InLa₃ in P6₃/mmc, hexagonal; r2SCAN meta-GGA; quadrupole coupling size (In) 27.0 MHz; highest NQR line (In) 4.51 MHz
BaSc2F8 in C2/m; r2SCAN meta-GGA; quadrupole coupling size (Sc) 6.81 MHz; highest NQR line (Sc) 1.42 MHz